First-principles data

We ran r2SCAN0 on Ba2ZnO3 (barium zinc oxide) (C2/c) and found that its E_form is -2.5 eV/atom.

We ran DFT (r2SCAN) on intermetallic Zr3NbCo8(10-17) (R3m) and found that its surface formation energy is 2.4 J/m².

When Ag2SnCl6 (R-3) is calculated with Boltzmann equation in r2SCAN+rVV10 (remark: relaxed again to a c axis 15% shorter than its try's), the mean phonon Γ/ω at room temperature (r2SCAN BTE) is 13.20 %.

When Y4NiS3 (yttrium nickel sulfide) (P2/c) is calculated with DFT (r2SCAN), the volume is 22 Å3/atom.

We ran hybrid DFT (HSE06) on K3AsSe3 (P2_13) and found that its theoretical min. direct gap is 3.00 eV.

We ran phonons at Γ and the response to a field (r2SCAN) on MgZrO3 (magnesium zirconium oxide) (R-3) (temperature: 900, bands: hse06, carriers: holes, doping: 19) and found that its static permittivity entered in the AMSET transport calculation is 15.2 and its effective polar-mode energy Epo is 81 meV.

Experimentally, GaS (P63/mmc) has a formation enthalpy of -46.4 kcal/mol, or -1.01 eV/atom (298 K, combustion calorimetry). When GaS (gallium sulfide) (R-3m) is calculated with r2SCAN+rVV10, the E_form is -0.8 eV/atom.

We ran HSE06 with independent particles, at long wavelengths on RbCo3O6 (rubidium cobalt oxide) (C2/m) and found that its long-wavelength birefringence in the independent-particle approximation with HSE06 bands is 0.462 and its independent-particle refractive index n(λ → ∞) from the HSE06 band structure is 2.20.